Computed values

formula  method  remark  harmonic heat capacity at 500 K [J/g·K]  harmonic heat capacity at 600 K [J/g·K]
amorphous Hf50Y33Zr17 oxynitride with 22% N  r²SCAN+rVV10  a learned potential made the glass  0.373  0.384